1. cubic Li4I3Cl (space group Pm-3m): PET-OMAD-S (machine-learned potential) ΔE_f -1.4 eV per atom
2. MgSc2Ga2 (space group P4/mbm), (100) surface, 3.6 Å film: r²SCAN DOS near E_F (about ±0.2 eV) 1.136 states/eV per atom